| Compound | Space group | Case | Functional | Remark | Result |
|---|---|---|---|---|---|
| m-hafnia | - | interstitial Ag (Ag_i), ground-state configuration in each charge state | HSE06 hybrid DFT | the supercell may bias an open shell's anisotropy; not checked against measurements | change in formation energy at a hydrostatic volume change of -1.5% (charge +2, Fermi level at the valence band top) 216 meV; change in formation energy at a hydrostatic volume change of +1.5% (charge +2, Fermi level at the valence band top) -242 meV; change in formation energy at -2% biaxial strain in the (001) plane (charge +2, Fermi level at the valence band top) 318 meV; change in formation energy at +2% biaxial strain in the (001) plane (charge +2, Fermi level at the valence band top) -370 meV; change in formation energy at -1% strain under uniaxial stress along [100] (charge +2, Fermi level at the valence band top) 41 meV; change in formation energy at +1% strain under uniaxial stress along [100] (charge +2, Fermi level at the valence band top) -46 meV |
| clean Cu(111) compared with amorphous SiO2 with an OH density of 4.1 nm⁻² | - | initial uptake of tetrakis(ethylmethylamido)hafnium after the inhibitor bis(dimethylamino)dimethylsilane (100 Pa; a layer with a one-molecule gap in each cell wherever it stays), precursor partial pressure 10 Pa | transition-state theory on optB88-vdW//r2SCAN+rVV10 (no better than guessing on published processes) | r2SCAN+rVV10 missed its lab check on sticking probabilities; first steps on ideal surfaces, not a film's selectivity; one patch of a glass that a learned potential made; the slab has a lower form; this approach missed its lab check on selectivity; uptake on Cu(111) may be too high; uptake on SiO2 may be too high | log10 of the uptake rate on Cu(111) over that on SiO2 (150 °C) 0.0; log10 of the uptake rate on Cu(111) over that on SiO2 (250 °C) 0.0; log10 of the uptake rate on Cu(111) over that on SiO2 (350 °C) -0.2 |
| unimolecular decomposition of SOF3(g) to SOF2(g) and F(g) | - | - | PBE0-D3(BJ)//ωB97X-D3(BJ) | not checked against measurements | bond dissociation energy at 0 K 1.09 eV |
| t-HfO2:Mg (P42/nmc) with 3.12% Mg on the cation sublattice and 1.56% charge-compensating V_O on the O sublattice | - | 0 GPa, Hf31MgO63 quasirandom supercell, single configuration | r2SCAN+rVV10 | the tetragonal cell is distorted, and is tetragonal only on average; the cell is held, and may deform if free | effective polar phonon frequency 155 cm-1 |
| CH2C(CH)N adsorbed on Si-terminated TaSi2(10-12) | - | - | rev-vdW-DF2 | - | shortest bond from adsorbate C to surface Si 1.92 Å; shortest bond from adsorbate C to surface Ta 2.33 Å; shortest bond from adsorbate N to surface Si 1.76 Å; shortest bond from adsorbate N to surface Ta 2.25 Å; C-H bond length within the adsorbate 1.10 Å; longest C-C bond length within the adsorbate 1.50 Å |
| 4H-silicon carbide | P6_3mc, hexagonal | Zn dopant on a Si site (Zn_Si), 4H polytype, charge -1, spin 1/2, on the hexagonal site of Si, about Cs symmetry, nucleus: C with 4 Si at 1.89 to 1.90 Å, 2.93 Å from the atom with the most spin, mean of 2 alike | PBEsol on HSE06 geometries | a mean over unlike nuclei or directions | isotropic ¹³C hyperfine coupling a 7.85 MHz; axial ¹³C hyperfine coupling b (A∥ = a + 2b) 5.93 MHz; net spin on the atom (in its Voronoi cell) 0.054 electrons |
| interstitial H near the interface of Si3N4 on Si(001) | - | 0.3 Å into the Si from interface 2, bonded to 1 N at charge +1, bonded to 1 Si at charge -1 | r2SCAN meta-GGA | one site in one model; a metastable level in HSE06; the H stays a proton, with its electrons on the stack's own atoms; the same calculation in HSE06 missed its lab check | transition level above valence band of Si (+1/0) 0.55 eV |
| (Nb, N) co-substituted perovskite CaTiO3 (1 Nb on Ti sites and 1 N on O sites per 8 formula units) | - | most stable configuration found, fully relaxed, P1 symmetry, pseudocubic a ≤ b ≤ c, clamped single-domain values at 0 K | DFT (PBEsol) | the same calculation in r2SCAN+rVV10 missed its lab check; functionals disagree on how polar it is; the cell is polar, so this may be a frozen ferroelectric's response; r2SCAN+rVV10 overestimates undoped CaTiO3's permittivity | lowest principal static permittivity 94.6; middle principal static permittivity 145; highest principal static permittivity 209 |
| HCOOH* → HCO* + OH* on CO/Rh(111) (CO precoverage = 9.9 nm⁻²) | - | cell cross-section 1.01 nm^2 | harmonic transition-state theory on RPBE//rev-vdW-DF2 | the barrier may be too high, as the path starts above the reactants' lowest state; the reactant is unbound in this method, so this means little | log10 of the forward rate constant in s⁻¹ (200 °C) -8.2; log10 of the forward rate constant in s⁻¹ (300 °C) -4.7; log10 of the forward rate constant in s⁻¹ (400 °C) -2.2 |
| Al3Lu | Pm-3m, cubic | Cl dopant on a Lu site (Cl_Lu) | r2SCAN meta-GGA | not checked against measurements | formation energy relative to that of Cl's most stable site (extreme Al-rich limit, where a native defect costs no energy) 0.00 eV; formation energy relative to that of Cl's most stable site (extreme Lu-rich limit, where a native defect costs no energy) 3.44 eV; formation energy relative to that of Cl's most stable site (chemical potentials midway between their two extremes) 1.42 eV |
| Sc-site Al at the commensurate Al3Sc(111)/TiN(111) heterointerface, N-terminated on the TiN side | - | 0.87 nm² per antisite atom, 1:4 surface unit cells, rotation angle 0°, misfit strains of -3.4% and -3.4% taken up by TiN | DFT (PBEsol) | the same calculation in r2SCAN missed its lab check; an idealized interface, with no sites tried inside the TiN; the conductor would break within itself first | Rice-Wang change in the work of separation per antisite atom (negative if embrittling) (antisite atom on the Al3Sc fracture surface) 0.26 eV |
| reaction Al(N(CH3)2)(C2H5)* → Al(N(CH3)2)* + C2H5* on Al/Sc-terminated Al3Sc(111) | - | - | rev-vdW-DF2 | - | Al-C distance in the transition state (breaking bond) 2.60 Å; magnitude of the transition state's imaginary frequency (rigid slab) 114 cm-1; net Bader charge on the adsorbate in the transition state -0.93 e; zero-point correction to the forward barrier -0.06 eV |
| first intermediate in the aqueous cleavage of the Si-Ge bond of Si(GeH3)(OH)2-GeH3 (a cluster model of SiGe) by HF with HCl | - | 3 further explicit waters, etchant at 1 mol/L, its parts already together, associative path; at this point: adduct | ωB97M-V/SMD//B3LYP-D4 | - | Si-Ge Wiberg bond order (bond to the leaving group) 0.75; intrinsic atomic orbital charge on the central Si 1.30 e; intrinsic atomic orbital charge on the leaving Ge -0.02 e; Si-F Wiberg bond order (new bond) 0.42 |
| a-In–Ga–Zn–O with cation ratio In:Ga:Zn = 2:2:1 | - | Ga atom (bonded to 4 O; 3.59 Å from the defect) at interstitial H (charge +1; as a hydroxyl; nearest metals Ga at 2.3 Å, Zn at 2.5 Å, Zn at 2.9 Å, In at 3.0 Å and In at 3.1 Å) | r2SCAN meta-GGA | not checked against measurements; a learned potential made the glass; without the cell's charged background, about 0.2 eV higher per unit of positive charge; with the core hole its sign may differ | initial-state Ga 1s binding-energy shift (relative to its element's mean in the defect-free film) 0.14 eV; initial-state Ga 1s binding-energy shift (relative to the same atom without the defect) 0.02 eV |
| Si(100)-(2×1):H with H–Si–Si–H dimers | - | I atom (in H2ISi; bonded to Si) of the adsorbed product of the step Si-H* + SiH2I2 → Si-SiH2I* + HI, adsorption density 0.85 nm⁻² | r2SCAN ΔSCF on r2SCAN+rVV10 geometries | not checked against measurements; the product may have lower forms | core-level I 3d5/2 binding-energy shift (relative to I bonded to Si in gaseous SiH2I2) -1.86 eV; initial-state part of the I 3d5/2 shift (relative to I bonded to Si in gaseous SiH2I2) -0.29 eV; final-state (screening) part of the I 3d5/2 shift (relative to I bonded to Si in gaseous SiH2I2) -1.57 eV |
| clean molybdenum (110) surface | - | MoO2Cl2 adsorbed on a full inhibitor layer of 1-hexyne (bound by BuCCH → C6H9* + ½ H2; 5.9 per nm²), simulation cell cross-section 1.54 nm² | r2SCAN+rVV10 | - | shortest distance from the molecule's Mo to an inhibitor's H 3.16 Å; height of the precursor's Mo above the undisturbed layer's top heavy atom 2.5 Å; net Bader charge of the adsorbed molecule -0.26 e |